Calculated properties

gaseous IrCp(SMe2), name: (cyclopentadienyl)(dimethyl sulfide)iridium by binary-encounter-Bethe (BEB) theory on Hartree-Fock orbitals with an ωB97M-V threshold (remark: not checked against measurements; Hartree-Fock's electronic state may differ from DFT's; a ground state's spin is unsure) -> peak total electron-impact ionization cross section 27.9 Å², electron energy at the peak of the ionization cross section 70 eV
gaseous AcOtBu, name: tert-butyl acetate by binary-encounter-Bethe (BEB) theory on Hartree-Fock orbitals with an ωB97M-V threshold -> peak total electron-impact ionization cross section 17.1 Å²
gaseous TaOF3, name: trifluorooxotantalum by binary-encounter-Bethe (BEB) theory on Hartree-Fock orbitals with an ωB97M-V threshold (remark: not checked against measurements; Hartree-Fock's electronic state may differ from DFT's) -> peak total electron-impact ionization cross section 7.45 Å², electron energy at the peak of the ionization cross section 114 eV
gaseous InCl3(NCMe), name: (acetonitrile)trichloroindium by binary-encounter-Bethe (BEB) theory on Hartree-Fock orbitals with an ωB97M-V threshold (remark: not checked against measurements) -> peak total electron-impact ionization cross section 18.9 Å², electron energy at the peak of the ionization cross section 74 eV
gaseous CHF2OCH3, name: difluoromethyl methyl ether by binary-encounter-Bethe (BEB) theory on Hartree-Fock orbitals with an ωB97M-V threshold -> peak total electron-impact ionization cross section 7.64 Å²
gaseous Ga(acac)2, name: bis(acetylacetonato)gallium by binary-encounter-Bethe (BEB) theory on Hartree-Fock orbitals with an ωB97M-V threshold (remark: not checked against measurements) -> peak total electron-impact ionization cross section 30.2 Å², electron energy at the peak of the ionization cross section 83 eV
gaseous FeF(CO)2, name: dicarbonylfluoroiron by binary-encounter-Bethe (BEB) theory on Hartree-Fock orbitals with an ωB97M-V threshold (remark: not checked against measurements; Hartree-Fock's electronic state may differ from DFT's; a ground state's spin is unsure) -> peak total electron-impact ionization cross section 8.70 Å², electron energy at the peak of the ionization cross section 108 eV
gaseous AlBr2I, name: dibromoiodoaluminium by binary-encounter-Bethe (BEB) theory on Hartree-Fock orbitals with an ωB97M-V threshold (remark: not checked against measurements) -> peak total electron-impact ionization cross section 15.2 Å², electron energy at the peak of the ionization cross section 58 eV